Calculated properties

When GeS2 in P42/nmc is calculated with DD-r2SCANH with spin-orbit coupling, the excess of the least direct gap over the band gap by DD-r2SCANH is 0.16 eV.
We ran DD-r2SCANH with spin-orbit coupling on HfPbCa3O6 in R-3c and found that its excess of the least direct gap over the band gap by DD-r2SCANH is 0.00 eV.